DFT results

| Compound | Symmetry | Method | Isotropic aggregate VS [km/s] | Debye temperature from elastic constants [K] |
|---|---|---|---|---|
| Hf₅TiSi₆ | C2 | SevenNet-0 (machine-learned potential) | 2.545 | 331.5 |